Formula; System; Functional; Remark; Energy of the solute at its most stable segregation site minus that on a substitutional site in bulk NiAl [eV]
W on an Al site at the Σ9 (221)[1-10] symmetric tilt grain boundary of CsCl-structured NiAl; 0.74 nm² per solute atom; DFT (PBEsol); not checked against measurements; -0.70